[PET-MAD-S 1.6+D3(BJ) (machine-learned potential)] Mg4HgTe5 (space group Imm2): heat of formation = -0.9 eV per atom
[PBE+U] Tl2Cu13Gd2Ca (space group R-3m, no. 166): heat of formation = -0.1 eV per atom
[revPBE] AlYN2 (space group I4_1/amd, no. 141) (remark: doubtful: it includes the strain energy of another functional's geometry): heat of formation = -1.0 eV per atom
[LDA] Fe2BiLaO6 (space group R3, no. 146) (remark: doubtful: it includes the strain energy of another functional's geometry): heat of formation = -2.0 eV per atom